Calculated properties

BaCaZrTiO6 in F-43m, #216 by MACE-MPA-0 (machine-learned potential) (remark: without LO-TO splitting) → maximum zone-center phonon frequency (no LO-TO splitting) 793 cm⁻¹
Sr2ZrHfO6 in P4mm, #99 by SevenNet-l3i5 (machine-learned potential) (remark: without LO-TO splitting) → maximum zone-center phonon frequency (no LO-TO splitting) 745 cm⁻¹